Simulation summary

Compound  Space group  System  expt.  Functional  Result
MgCu$_2$SnSe$_4$  C2/m, #12  (100)-oriented surface, 19.0 Å film  -  GGA-PBE  density of states within about 0.2 eV of the Fermi energy 0.319 states/eV per atom
Zr$_2$Ti$_3$Nb  P-6m2, #187  -  -  r²SCAN  E$_{form}$ 0.11 eV atom⁻¹
MgSiO$_3$  C2/m, #12  -  MgSiO3 (phase not stated): formation enthalpy = -370.2 kcal/mol (298 K)  SevenNet-l3i5 (machine-learned potential)  E$_{form}$ -2.76 eV atom⁻¹
ScSbSeTe$_2$  R3m, #160  -  -  rSCAN  calculated widest band gap in the vicinity of the Fermi level 0.585 eV; calculated energy gap between occupied and unoccupied states 0.585 eV